DFT results

1. metal/barrier/metal stack of fcc Rh(111), 4 atomic planes of NaCl-structure ZrN(001), and fcc Rh(111), bottom/middle/top, surface cell ratio 5:3:5, ε_max = 1.6%, in-plane rotation of close-packed rows between adjacent crystals 14° (lower interface), 14° (upper interface), leads co-oriented: r2SCAN meta-GGA (remark: an idealized interface) net Bader charge of the lower Rh normalized to interface area -5.3 e/nm², Bader charge transfer per unit area, ZrN (positive when the ZrN donates electrons) 10.6 e/nm², net Bader charge per unit area of the upper Rh -5.3 e/nm²
2. fcc Rh(111) / 1 atomic plane of bcc Ta(110) / fcc Rh(111) junction, written from the bottom layer up, lattice-matched with 11:9:11 surface cells, strains up to 0.4%, close-packed rows misoriented by 5° at the lower interface and 5° at the upper, upper lead a twin of the lower: r2SCAN meta-GGA (remark: an idealized interface) net Bader charge of the lower Rh normalized to interface area -6.4 e/nm², σ_Bader(Ta) 12.8 e/nm², net Bader charge per unit area of the upper Rh -6.4 e/nm²
3. metal/barrier/metal stack of fcc Rh(111), 4 atomic planes of NaCl-structure TiN(001), and fcc Rh(111), written from the bottom layer up, lattice-matched with 16:11:16 surface cells, strains up to 1.6%, close-packed rows misoriented by 4° at the lower interface and 4° at the upper, upper lead a twin of the lower: r2SCAN meta-GGA (remark: an idealized interface) net Bader charge of the lower Rh normalized to interface area -2.4 e/nm², Bader charge transfer per unit area, TiN (positive when the TiN donates electrons) 4.7 e/nm², net Bader charge per unit area of the upper Rh -2.4 e/nm²